| compound | symmetry | case | method | remark | energy of formation [eV] |
|---|---|---|---|---|---|
| Mg$_{2}$MnIr$_{5}$B$_{2}$ | No. 127 | neutral manganese antisite on the magnesium site, 40-atom cell, from the pure elements | GGA-PBEsol | not the ground state | 1.14 |
| InN | - | neutral nitrogen vacancy, 36-atom cell, In-rich | r²SCAN | - | 1.63 |
| Mg$_{3}$LaRh$_{8}$ | No. 8 | neutral magnesium antisite on the rhodium site (site 4 of 4), 36-atom cell, from the pure elements | r²SCAN+SOC | doubtful: it includes the strain energy of another functional's geometry | -0.24 |
| ZrTa$_{2}$Pt$_{2}$Se$_{10}$ | No. 156 | neutral platinum vacancy (site 1 of 2), 45-atom cell, from the pure elements | rVV10 | - | 2.86 |
| Ni$_{2}$SnSb | No. 187 | neutral antimony vacancy, 32-atom cell, from the pure elements | r²SCAN+rVV10 | - | 3.00 |
| Sc$_{3}$AgAl$_{3}$Ge$_{2}$ | No. 157 | neutral aluminum vacancy, 27-atom cell, from the pure elements | r²SCAN | - | 0.82 |
| ordered ScSe$_{0.8}$S$_{0.2}$ | No. 87 | neutral sulfur antisite on the selenium site, 30-atom cell, from the pure elements | HSE | doubtful: it includes the strain energy of another functional's geometry | -0.40 |
| Hf$_{3}$TiC$_{2}$N$_{2}$ | No. 12 | neutral nitrogen interstitial, 48-atom cell, from the pure elements | SG4 | doubtful: it includes the strain energy of another functional's geometry | 2.84 |
| Pt$_{5}$Cu$_{6}$ | No. 1 | neutral boron at an interstitial site, 33-atom cell, Pt-rich | r²SCAN | - | 0.19 |
| Zn$_{3}$SbI$_{3}$ | No. 6 | neutral zinc interstitial, 28-atom cell, from the pure elements | GGA-PBEsol | - | 1.48 |
| VMoPt$_{4}$Si$_{6}$ | No. 6 | neutral vanadium antisite on the platinum site (site 3 of 4), 24-atom cell, from the pure elements | r²SCAN | - | 2.02 |
| Cd$_{3}$SSe$_{2}$ | No. 156 | neutral selenium vacancy (site 1 of 4), 36-atom cell, from the pure elements | PET-OMat-S (machine-learned potential) | - | 2.75 |